r²SCAN gives Ga₃As₂N [Cmc2₁] a mean interatomic distance between arsenic and its 4 nearest neighbouring atoms of 2.446 Å.

r²SCAN predicts that YRu4As10P2 [P1] has a mean interatomic distance between arsenic and its 4 nearest neighbouring atoms of 2.488 Å.

r²SCAN predicts that Cs₄Mg₂Pb₂AsP₃ [Fmm2] has a mean interatomic distance between arsenic and its 4 nearest neighbouring atoms of 2.922 Å.

r²SCAN predicts that Cs₄Mg₂Pb₂As₃P [Fmm2] has a mean interatomic distance between arsenic and its 4 nearest neighbouring atoms of 2.908 Å.

r²SCAN predicts that Al₈N₄P₂SbAs [Pm] has a mean interatomic distance between arsenic and its 4 nearest neighbouring atoms of 2.468 Å and a mean interatomic distance between antimony and its 4 nearest neighbouring atoms of 2.732 Å.

r²SCAN predicts that Zn₄P₂Sb₃As₃ [P1] has a mean interatomic distance between arsenic and its 4 nearest neighbouring atoms of 2.417 Å.

r²SCAN predicts that Cs₂Mg₂Zn₆As₃P₃ [C2] has a mean interatomic distance between arsenic and its 4 nearest neighbouring atoms of 2.557 Å and a mean interatomic distance between phosphorus and its 4 nearest neighbouring atoms of 2.480 Å.

r²SCAN gives Ca₄Bi₂AsPO₁₂ [Cm] (remark: doubtful: two programs disagree under PBEsol) a mean interatomic distance between arsenic and its 4 nearest neighbouring atoms of 1.703 Å.

GGA-PBEsol predicts that InAl₅P₂Bi₃As [P1] has a mean interatomic distance between arsenic and its 4 nearest neighbouring atoms of 2.521 Å.

r²SCAN predicts that AlB₃PSbAs₂ [Cm] has a mean interatomic distance between arsenic and its 4 nearest neighbouring atoms of 2.218 Å and a mean interatomic distance between antimony and its 4 nearest neighbouring atoms of 2.342 Å.

HSE predicts that InAl₃Sb₃As [P1] has a mean interatomic distance between arsenic and its 4 nearest neighbouring atoms of 2.564 Å.

HSE predicts that Ru₂SbAsS₂ [P2₁] has a mean interatomic distance between arsenic and its 4 nearest neighbouring atoms of 2.417 Å and a mean interatomic distance between antimony and its 4 nearest neighbouring atoms of 2.557 Å.

HSE gives CsVAsPS₇ [P1] a mean interatomic distance between arsenic and its 4 nearest neighbouring atoms of 2.171 Å.

r²SCAN gives Ga₂Al₂PSbAs₂ [Pm] a mean interatomic distance between arsenic and its 4 nearest neighbouring atoms of 2.467 Å and a mean interatomic distance between antimony and its 4 nearest neighbouring atoms of 2.610 Å.